Calculated properties

Within r2SCAN, Sn at the coincidence-site interface joining W(001) to TiN(001) (one solute per 0.80 nm² of interface, lattice-matched at 8:9 surface cells with a 45° twist, mismatch strain of -0.2% and -0.2% taken up by TiN) (remark: not checked against measurements; an idealized interface, with no sites tried inside the TiN) is found to have a segregation energy from a substitutional site in bulk W (negative if bound) (most stable site) of -1.83 eV. Within r2SCAN, W (bcc) sigma-5 (210)[001] symmetric tilt boundary containing F (minimum-energy interstitial configuration, one solute per 0.90 nm²) (remark: this method missed its lab check) is found to have a segregation energy from a substitutional site in bulk W (negative if bound) of -3.24 eV.